Calculated properties

ωB97M-V//ωB97X-D3(BJ) gives the gas-phase dissociative electron attachment e⁻ + GeMe3(CH2Ph) → GeMe3 + CH2Ph⁻ (remark: not checked against measurements) a reaction threshold energy from thermochemistry at 0 K of 2.12 eV.

PW6B95-D3(BJ)//ωB97X-D3(BJ) gives the gas-phase protolysis Ga(C2H5)3 + HCl → Ga(C2H5)2Cl + C2H6 (remark: the same calculation in ωB97M-V missed its lab check on activation energies) an enthalpy barrier at 298 K with respect to the free reactants on the singlet potential energy surface of 6.4 kJ mol⁻¹.

r²SCAN+rVV10 gives initially bare a-InGaZnO4 with 7.7 HF adsorbed per nm² (1.16 nm² cell) (remark: a rebuilt layer, which a real surface needn't reach; one patch of a glass that a learned potential made) a mean Bader charge (added F bonded to 1 Ga and 1 Zn) of -0.76 e, a mean F-Zn bond length (added F bonded to 1 Ga and 1 Zn) of 2.089 Å and a mean F-Ga bond length (added F bonded to 1 Ga and 1 Zn) of 1.858 Å.

HISS predicts that Cl-doped amorphous In-Zn-O (one Cl_O, In:Zn = 5:1) (remark: a learned potential made the glass; not checked against measurements; the sites that gave a value needn't be typical) has a standard deviation across sites of the reaction energy ΔE for V_O (q = +2) + ½Cl2 → filled vacancy (q = +1) at EF = E_CBM of 0.53 eV and a standard deviation across sites of the reaction energy ΔE for V_O (q = 0) + ½Cl2 → filled vacancy (q = +1) at EF = E_CBM of 0.89 eV.